The etch reaction MgCl2(s) + dmpe(g) → MgCl2(dmpe)(g) (dmpe = 1,2-bis(dimethylphosphino)ethane) of bulk MgCl2 in R-3m was studied in ωB97M-V//r2SCAN+rVV10 (remark: only r2SCAN+rVV10 has a lab check's verdict), where its total reaction energy per atom removed equals 0.95 eV.
Ge_Zr–Hf_Zr in monoclinic ZrO₂ (charge +1, spin 1/2, about C1 symmetry) was studied in r2SCAN on HSE06 geometries, where its total spin population on the Ge atoms equals 0.00 electrons, its total spin population on the Hf atoms equals -0.01 electrons, its total spin population on the O atoms equals 1.04 electrons and its total spin population on the Zr atoms equals -0.02 electrons.
Within PBEsol ΔSCF on r2SCAN+rVV10 geometries, a C atom (bonded to 2 F and C, and to Ta of the surface; C-F 1.38 to 1.42 Å, C-C 1.53 Å, C-surface Ta 2.27 Å) of intact adsorbed hexafluorobutadiene on clean cubic TaN(100) in a distorted geometry (coverage 0.65 per nm²) (remark: not checked against measurements; the thin slab distorts; the surface is metastable, as it has a lower form; the slab is probably too thin, so it may be 0.4 eV off; at best metastable, as a reacted form is lower) is found to have a vacuum-referenced C 1s binding-energy shift (work function of the adsorbate-free surface added) vs. gas-phase C₄F₆ (C bonded to 2 F and C) of -4.32 eV.
A surface Hf atom (bonded to 6 O, and to N of the adsorbate; 1.1 Å below the adsorbate-free surface's top heavy atom) beside intact adsorbed HNMe2 on hydroxylated monoclinic HfO2(001), with 7.6 bridging OH per nm² (coverage 0.95 per nm²) was studied in PBEsol ΔSCF on r2SCAN+rVV10 geometries (remark: its lab check passed, but had no case like this; less sure for a transition metal in a compound), where its ΔE_B(Hf 4f7/2) relative to the substrate line equals -0.02 eV.
Within r2SCAN+rVV10, the reaction AsH2C(CH3)3(g) → AsHC(CH3)3* + H* (dissociative adsorption) at the two atoms of one dimer (bare Ge and bare Ge) on Cl/Ge(001)-(2×1), Cl-covered everywhere but the reaction site (2.56 nm² cell) is found to have a r(As-Ge), bond formed, in the product geometry of 2.45 angstrom and a r(H-Ge), bond formed, in the product geometry of 1.53 angstrom.
an isolated Pt adatom on Ru(0001) under 1.5% biaxial tensile strain was studied in DFT-PBEsol (remark: not checked against measurements), where its activation energy for adatom hopping along the easiest direction equals 0.350 eV.
The band of the Ge-H stretch of GeH bonded to three Si (one mode per cell) at the reacting site before the step H* + H* → H2(g) (at an adatom and the nearest rest atom (Si-H and Ge-H)) on otherwise clean Si(111)-2×2 with adatoms (1.5 nm² cell) was studied in DFT-PBEsol, where its harmonic frequency equals 2012 1/cm.
A gain peak (mostly the scissor of NH2 bonded to Si) in the infrared difference spectrum (after less before, reacting groups only, field normal to the surface, 20 cm-1 line width) of the step Ru(chd)(CO)3 → Ru(chd)(CO)2* + CO (chd = 1,3-cyclohexadiene) on β-phase Si₃N₄ (0001) surface with areal densities of 6.0 NH₂/nm² and 6.0 NH/nm² (1.5 nm² cell) was studied in r2SCAN+rVV10 (remark: not checked against measurements; the product may have lower forms), where its IR intensity increase ΔI per cell, as one line of the same peak height equals 21 km/mol.
The Li_Al defect in zinc blende AlP in F4̄3m was studied in hybrid DFT (HSE06) (remark: a charge may not be stable; a further charge may be stable), where its highest stable charge q equals 1 e.
Within r2SCAN ΔSCF on r2SCAN+rVV10 geometries, an N atom (in C6H16N2Zr; bonded to 2 C and Zr; accepting an H bond from O; one of 2 alike) of the adsorbed product of the step O-H* + O-Zr(NEtMe)3* → (O)2Zr(NEtMe)2* + HNEtMe (earlier: Zr(NEtMe)4 binds at O-H and loses NEtMe as HNEtMe) on hydroxylated hexagonal La₂O₃(0001) (10.0 OH/nm²) (coverage 0.83 per nm²) (remark: not checked against measurements; one of several forms of this termination; the surface is metastable, as it has a lower form; the product may have lower forms) is found to have an initial-state part of the N 1s shift (relative to N bonded to 2 C and Zr in gaseous Zr(NEtMe)4) of -1.19 eV.
Vacancy-assisted chromium migration in hexagonal TaSi₂ in P6₂22 (on Ta's site, paired with a vacancy of Ta, rich limits set by the pure elements or spontaneous vacancies, ignoring other compounds) was studied in optB86b-vdW on r2SCAN geometries (remark: the same calculation in r2SCAN missed its lab check; an upper bound; a lower path may be missing; diffusion in real samples may be far faster), where its E_a for diffusion, equilibrium c_v, Ta-rich equals 8.62 eV and its E_a for diffusion, equilibrium c_v, Si-rich equals 7.25 eV.
an In vacancy near the interface of Al2O3 on In-terminated InP(001) (6.5 Å into the InP from interface 1, the upper cation-terminated (001) face of InP against Al2O3, at a site bonded to 4 P) was studied in HISS (remark: one site in one model; the defect moves or rebonds away from this site; not converged with the cell's size; the same calculation in HSE06 missed its lab check), where its energy of the +1/-3 transition level relative to the valence-band edge of InP equals 1.33 eV.
Within hybrid DFT (HSE06), an O atom (bonded to 1 O at 1.32 Å, 1 Si at 1.79 Å and 1 Hf at 2.32 Å; bonded to the added O; 0.2 Å into the amorphous SiO2 from the interface) at interstitial O (charge +1; spin moment 1 μB; 0.6 Å into the amorphous HfO2 from the interface) in a stack of amorphous HfO2 on amorphous SiO2 (remark: one small model of the interface; a lower structure may be missing) is found to have a net charge on O from ground-state IAO population analysis of -0.30 e.
Within HSE06 on r2SCAN geometries, an O atom (bonded to 1 In and 2 Ga; 3.15 Å from the defect) at an O vacancy (charge +2; the missing O was bonded to 1 In and 2 Ga; nearest metals Ga at 2.1 Å, In at 2.3 Å, Ga at 3.1 Å, Ga at 3.5 Å and In at 3.6 Å) in a-In-Ga-O (cation ratio In:Ga = 1:5) (remark: such values missed their lab check; a learned potential made the glass; the sign means little, as η is near 1) is found to have a ¹⁷O quadrupolar coupling constant C_Q of 5.75 MHz.
Within PW6B95-D3(BJ)//ωB97X-D3(BJ), the gas-phase ligand exchange Sc(Me-amd)Cp2 + BH3 → ScHCp2 + BH2N(C(CH3)(NCH3))(CH3) (Me-amd: N,N'-dimethylacetamidinate) (remark: not checked against measurements) is found to have a reaction enthalpy ΔH_r (298 K) of 46.4 kJ mol⁻¹.
Within RPBE, the MnP-type NiSi (101) twin boundary with Cu in place of Ni (0.99 solute atoms per nm²) (remark: not checked against measurements; a lower structure may exist) is found to have an E_seg at the most stable site vs. the same site type in bulk NiSi (negative if bound) of -0.43 eV.
Within PBEsol ΔSCF on HSE06 geometries, a Ge atom (bonded to 3 Si at 2.40 to 2.55 Å; 2.1 Å from the defect's centre; 7.7 Å into the Si0.5Ge0.5 from the other interface) at a Si vacancy (charge 0; 7.7 Å into the Si0.5Ge0.5 from the interface) in a stack of pseudomorphic Si₀.₅Ge₀.₅ layer on the Si(001) substrate (remark: atoms' shifts narrowly missed their lab check; one small model of the interface) is found to have a Ge 2p binding energy shift with respect to the same atom without the defect of -0.21 eV, a Ge 2p binding-energy shift excluding final-state screening, vs. the same atom with no defect of 0.02 eV and a Ge 2p ΔBE, final-state part (with defect minus without, same atom) of -0.23 eV.
An O atom (neighbours Ga at 1.81 Å (which has 4 O), Ga at 1.89 Å (5 O), Ga at 1.96 Å (5 O); 2.74 Å from the defect) at an O vacancy holding one H (charge +1; as H on metal; the missing O was bonded to 3 Ga; nearest metals Ga at 1.9 Å, Ga at 2.0 Å, Ga at 2.1 Å, Ga at 3.0 Å and Ga at 3.5 Å) in a-Ga-Zn-O (cation ratio Ga:Zn = 5:1) was studied in LAK ΔSCF on r2SCAN geometries (remark: not checked against measurements; a learned potential made the glass; without the cell's charged background, about 0.2 eV higher per unit of positive charge), where its O 1s core-level shift (CLS) from the mean O binding energy in the pristine film equals -0.28 eV.
Within optB88-vdW//rev-vdW-DF2, SiH4 adsorbed on Si-terminated NbSi2(10-12) precovered with 16.3 F per nm² (1.53 nm² cell) (remark: the same calculation in rev-vdW-DF2 missed its lab check on clean surfaces; the surface itself rearranges; it may split as it lands; the layer has a lower arrangement that the search missed; may include a further rebuilding of the surface) is found to have an adsorption energy E_ads (negative = bound) of -0.31 eV.
The band of the bend of OH bonded to Si and Ta (mixed with the Si-O stretch of OH bonded to Si and Ta; motion of the slab's own bonds; one mode per cell) at the reacting site before the step Ta-O-H* + HfCl4 → Ta-O-HfCl3* + HCl (earlier: TaCl5 binds at O-H and loses Cl as HCl, then H2O replaces the grafted group's Cl with OH, releasing HCl (four times)) on α-cristobalite SiO₂(101) surface with 4.9 single silanol groups per nm² (1.6 nm² cell) was studied in DFT-PBEsol (remark: not checked against measurements), where its infrared intensity I_⊥ (per cell, field perpendicular to the surface plane) equals 0.1 km/mol.
Within r2SCAN with semicore states, an In atom (bonded to 6 O at 2.07 to 2.46 Å) in a-In-Zn-O (cation ratio In:Zn = 2:1) (defect-free, quenched sample 6) (remark: such values missed their lab check, which had only other elements; a learned potential made the glass) is found to have a ¹¹⁵In nuclear quadrupole coupling constant (C_Q) of 247 MHz.
Co solute in cubic ScAl in Pm3̄m (rich limits set by the pure elements or spontaneous vacancies, ignoring other compounds) was studied in optB86b-vdW on r2SCAN geometries (remark: the same calculation in r2SCAN missed its lab check; this route is in doubt), where its activation energy for Al-vacancy-mediated diffusion at equilibrium under Sc-rich conditions, referenced to the most stable site equals 2.81 eV and its equilibrium activation energy for diffusion by the Al vacancy mechanism, relative to its most stable site (Al-rich limit) equals 4.15 eV.
C_B–O_N in cubic BN in F4̄3m (charge -1, spin 1/2, about Cs symmetry, nucleus: B with 4 N at 1.55 to 1.61 Å, 2.6 Å from the atom with the most spin, mean of 2 alike) was studied in r2SCAN on HSE06 geometries, where its boron-11 quadrupole coupling constant (QCC) equals 0.44 MHz and its integrated spin magnetization in the atom's Voronoi volume equals 0.018 electrons.
A Zn atom (bonded to 4 O at 1.90 to 2.16 Å) in a-Ga-Zn-O (cation ratio Ga:Zn = 1:5) (defect-free, quenched sample 6) was studied in LAK on r2SCAN geometries (remark: such values missed their lab check; a learned potential made the glass), where its C_Q (e²qQ/h) of ⁶⁷Zn equals -19.7 MHz.
Pmc2₁ MgZnO₂ with an Zr-for-Mg substitution level of 3.12% (6.6×10²⁰ cm⁻³) (ordered alloy, periodic array of neutral dopants, at the undoped r2SCAN lattice, no spin-orbit coupling) was studied in LAK on r2SCAN geometries (remark: the same calculation in HSE06 missed its lab check), where its computed change in E_g on adding as many electrons to the undoped host in jellium equals -0.011 eV, its increase in the absorption threshold energy on adding the same number of electrons to the undoped host in jellium equals 1.085 eV, its optical effective mass for the same electron doping modelled by a uniform neutralising background instead of dopants equals 0.504 m0 and its unscreened plasma frequency of the undoped host with the same number of electrons in a jellium background equals 1.90 eV.
The Coᵢ defect in cubic GaSb was studied in r2SCAN+rVV10, where its d_NN(Co–Ga) at q = +1 equals 2.61 angstrom and its d_NN(Co–Ga) at q = 0 equals 2.41 angstrom.
Vanadium at the zinc position in B4 ZnO (charge +1, spin 1, about C3v symmetry, nucleus: Zn with 4 O at 1.95 to 2.04 Å, 3.22 Å from the atom with the most spin, mean of 3 alike) was studied in hybrid DFT (HSE06) (remark: the isotropic part lacks core polarization), where its smallest-magnitude principal value of the ⁶⁷Zn hyperfine tensor equals 2.18 MHz, its ⁶⁷Zn HFC tensor eigenvalue of intermediate magnitude equals 2.27 MHz and its zinc-67 hyperfine interaction along the principal axis of strongest coupling equals 2.85 MHz.
Within DFT (LDA), monoclinic (P21/c) ZrO2 with Ga on 3.12% of the cation sites and V on 3.12% of the cation sites (stress-free, one quasi-random Zr30GaVO64 cell) (remark: not checked against measurements) is found to have a mean optical dielectric constant of 5.45.
La on C's site in Si2CN4 in Aea2 was studied in hybrid DFT (HSE06), where its d_NN(La–N) at q = 0 equals 2.12 angstrom, its displacement of La from the lattice site in charge state 0 equals 1.83 angstrom, its d_NN(La–N) at q = -1 equals 2.06 angstrom, its displacement of La from the lattice site in charge state -1 equals 1.73 angstrom, its d_NN(La–N) at q = -2 equals 2.11 angstrom and its displacement of La from the lattice site in charge state -2 equals 1.83 angstrom.
S_N–V_Al in wurtzite AlN (charge -1, spin 1/2, about C1 symmetry, nucleus: Al with 4 N at 1.87 to 1.89 Å, 1.89 Å from the atom with the most spin) was studied in PBEsol on HSE06 geometries, where its ²⁷Al quadrupolar coupling constant equals 3.94 MHz and its integrated spin magnetization in the atom's Voronoi volume equals 0.004 electrons.
Within LC-ωPBE-D3(BJ)/SMD//B3LYP-D4, the aqueous oxidation of the Si-Si bond of SiF2-Si on an edge of a ten-atom cage cut from silicon and capped with H, as on a (100) face (a cluster model of silicon) by H2O2 with F⁻ (3 further explicit waters, etchant at 1 mol/L, its parts already together, multistep oxidation) (remark: this method missed its lab check) is found to have a ΔG(separated reactants → reactant complex) at 25 °C of 8.6 kJ mol⁻¹, a Gibbs free energy of the first transition state (Si-F bond formation) relative to the separated reactants at 25 °C of 12.5 kJ mol⁻¹, a Gibbs free energy of the intermediate (adduct) relative to the separated reactants at 25 °C of -10.0 kJ mol⁻¹, a Gibbs energy of the second transition state relative to the separated reactants (2 Si-O bonds form, Si-Si breaks, O-O breaks and 3 H transfers, 25 °C) of 80.8 kJ/mol and a ΔG_PC relative to isolated reactants (T = 25 °C) of -520.3 kJ mol⁻¹.
Within hybrid DFT (HSE06), Hf₀.₅Zr₀.₅O₂ (polar orthorhombic, No. 29) doped with Sc and W on 12.5% and 6.25% of the cation sites respectively (stress-free, one quasi-random Hf13Zr13Sc4W2O64 cell, single domain, axis 1 the long one and 3 along the polarization as counted from fluorite) (remark: not checked against measurements) is found to have an elastic modulus C44 of 86 GPa, an elastic modulus C55 of 68 GPa and an elastic modulus C66 of 110 GPa.